Simulation summary

A surface Mo atom (bonded to 2 O and 10 Mo, and to O of the adsorbate; 1.1 Å below the adsorbate-free surface's top heavy atom) beside the adsorbed product of the step H2O → OH* + H* (H2O dissociates at a bond to H) on Mo(110), with half a layer of O in threefold hollows (2×1) (coverage 0.89 per nm²) was studied in r²SCAN on r²SCAN+rVV10 geometries (remark: the product may have lower forms), where its ground-state Bader charge of Mo equals 0.80 e and its net Bader charge of the core-ionized molybdenum atom, core-hole charge included equals 0.35 e.